r2SCAN meta-GGA predicts that Ge (Fd-3m) with V on 0.781% of the Ge sites (3.4×10²⁰ cm⁻³) (periodic array of neutral dopants, at the undoped r2SCAN lattice, no spin-orbit coupling, conduction band edge taken at L) (remark: the same calculation in HSE06 missed its lab check; the band edge that is followed isn't the host's outermost in this method) has a computed band-gap change ΔEg for jellium hole doping of the pure host to the same carrier concentration of 0.004 eV.

rev-vdW-DF2 gives the reaction AlH(CH3)2* → Al(CH3)2* + H* on Al/Rh-terminated RhAl(110) precovered with 15.8 Al per nm² (1.01 nm² cell) (remark: the surface itself rearranges) a transition-state Al–H bond length for the bond being broken of 2.94 Å, a magnitude of the imaginary frequency at the transition state in the rigid-slab approximation of 38 cm^-1 and a ΔZPE‡ (forward) of -0.05 eV.

rev-vdW-DF2 gives the reaction RhCl(CO)2* → Rh(CO)2* + Cl* on Si-terminated MnP-type RhSi(011) (axes b < a < c) precovered with 7.6 CH3 per nm² (1.58 nm² cell) (remark: this method missed its lab check on clean surfaces' barriers; the barrier may be too high, as the path starts above the reactants' lowest state; the layer rearranges into a higher form than its reference, and a lower one may exist; the search may have missed a lower arrangement of the layer) a TS energy vs. gas-phase reactant of -1.42 eV and a transition-state energy relative to that on the clean surface, both referenced to the gas phase of 1.94 eV.

harmonic transition-state theory on rev-vdW-DF2 predicts that Al(N(CH3)2)F* → Al(N(CH3)2)* + F* on the Al/Ru-terminated RuAl(110) surface (remark: this method missed its lab check on barriers) has a log10(k1/s⁻¹), forward step, T = 200 °C of 4.0, a log10(k1/s⁻¹), forward step, T = 300 °C of 5.7, a log10(k1/s⁻¹), forward step, T = 400 °C of 6.9 and a log10 of the reverse rate coefficient in s⁻¹ per surface site at 300 °C, for unit coverages of the reacting species of 12.6.